Calculated properties

Crystal  Symmetry  System  Method  Remark  Result
CuLi2Si2  I41/amd  -  r2SCAN meta-GGA  -  shear elastic modulus 29 GPa; modulus of elasticity 76 GPa
NbMg3NaAs4  P-43m  -  r2SCAN meta-GGA  -  ρ_calc 3.23 g/cm^3; energy relative to the most stable decomposition products 109 meV/atom; cohesive energy 3.32 eV per atom
Ir2InSb  P-6m2  -  r2SCAN meta-GGA  -  ρ_calc 13.28 g/cm^3; energy relative to the most stable decomposition products 88 meV/atom; cohesive energy 4.98 eV per atom; total DOS at the Fermi energy 0.38 per eV per atom
Dy2O2S  P-3m1  -  r2SCAN meta-GGA  4f moments left out  net magnetic moment μ 0.0 μ_B/atom
Nb3La3Sr2O14  C2  -  HSE06 hybrid DFT  -  net magnetic moment μ 0.0 μ_B/atom
Al4MoW3B4  Amm2  -  r2SCAN meta-GGA  -  shear elastic modulus 160 GPa; modulus of elasticity 392 GPa
Co2VTaNaSb3  P3m1  -  r2SCAN meta-GGA  -  net magnetic moment μ 0.0 μ_B/atom
NiGe  P4/nmm  -  r2SCAN meta-GGA  -  calculated bandgap 0.0 eV
LaTl2RbSeS2  P21/m  -  HSE06 hybrid DFT  -  calculated direct gap Eg^dir 2.11 eV
Bi2SnCs5P  P21/c  -  HSE06 hybrid DFT  -  calculated direct gap Eg^dir 0.84 eV; calculated band gap including spin-orbit coupling 0.41 eV
Be2MgO3  Pnma  -  HSE06 hybrid DFT  -  net magnetic moment μ 0.0 μ_B/atom
MnCd2In4Pb2  P-1  -  r2SCAN meta-GGA  -  bulk modulus B 47 GPa
Ce2CdN2Se2  P42/nmc  (001) surface  r2SCAN meta-GGA  may be polar  surface energy γ 1.6 J m-2
VCrGaO4Cl  C2/m  temperature: 300  Boltzmann equation in the hybrid HSE06  -  HSE06 average phonon linewidth-to-frequency ratio at 300 K 0.8 %; coherence (tunnelling) conductivity normalised to total κL at 300 K (HSE06 + BTE) 1.35 %
Nb2O3F3  R-3m  -  r2SCAN meta-GGA  -  calculated bandgap 0.0 eV
TaDyN2(10-11) slab  P63/mmc  -  r2SCAN meta-GGA  -  electron work function 3.2 eV
IrRe6B3  P63mc  -  r2SCAN meta-GGA  -  ρ_calc 18.73 g/cm^3; energy relative to the most stable decomposition products 96 meV/atom; cohesive energy 7.31 eV per atom; total DOS at the Fermi energy 0.41 per eV per atom
Bi6Ba2O8Se3(001) slab  P-4m2  -  r²SCAN+rVV10  -  surface energy γ 0.5 J m-2
NbGeSiP4  R3m  -  r²SCAN+D4  -  formation enthalpy -0.3 eV per atom
monoclinic IrBaO3  C2/m  -  r2SCAN meta-GGA  -  width of the photon-energy interval showing hyperbolic behaviour 0.40 eV; CIELAB chroma 10; L* 46; a* (redness/greenness) 8; b* -5; lowest plasma energy ħω_p over all polarisations 0.34 eV
TiNiLa2O6  P21/c  -  r²SCAN+U, with HSE06's ε∞  -  ω_max(Γ) with LO–TO splitting 748 cm^-1
Cu8Y3Ca5O16  P4/mmm  -  r²SCAN, for the best-conducting or the mean polarisation  -  Epl of the lowest plasmon mode (best-conducting or average polarization) 1.93 eV
Zr2CuGa3  Cm  -  r2SCAN meta-GGA  -  calculated bandgap 0.0 eV
MgSb2Te2Se2  R-3m  temperature: 300  r²SCAN+rVV10  -  r2SCAN Boltzmann-transport lattice thermal conductivity κl along the best-conducting direction at 300 K 1.90 W m⁻¹ K⁻¹; lattice contribution to the thermal conductivity at 300 K (directional average, single isotope per element, r2SCAN + BTE) 1.48 W m⁻¹ K⁻¹; four-phonon scattering fraction for heat-carrying modes at 300 K from the Boltzmann transport equation with r2SCAN 9.9 %; Λ at κ_cum/κL = 0.5 (r2SCAN phonon BTE, 300 K) 18.6 nm; phononic thermal conductivity κph parallel to the crystallographic a axis at 300 K from the BTE at the r2SCAN level 1.90 W m⁻¹ K⁻¹; lattice thermal conductivity along the b axis at 300 K (BTE, r2SCAN) 1.90 W m⁻¹ K⁻¹
Ca2Ge3O8  C2/m  -  r2SCAN meta-GGA  -  formation enthalpy -2.4 eV per atom
SrZn2Sb2  I4/mmm  (103) surface  r²SCAN+rVV10  -  ionization potential 3.9 eV
La4BaSi3O13(0001) slab  P63  -  r2SCAN meta-GGA  may be polar  surface energy γ 1.6 J m-2
Be2PH(102) slab  I-42d  -  r2SCAN meta-GGA  perhaps lowered by a distortion  surface energy γ 0.2 J m-2
MoWCuO7  P-1  -  r2SCAN meta-GGA  -  formation enthalpy -1.9 eV per atom
Hf3Si  P42/n  -  r2SCAN meta-GGA  -  shear elastic modulus 73 GPa; modulus of elasticity 186 GPa
Sn3Ni2Ti3  P3m1  -  r²SCAN+rVV10  -  net magnetic moment μ 0.0 μ_B/atom
PbMg4GeV2O12  I-42d  -  r2SCAN meta-GGA  -  ρ_calc 4.71 g/cm^3; energy relative to the most stable decomposition products 58 meV/atom; cohesive energy 5.38 eV per atom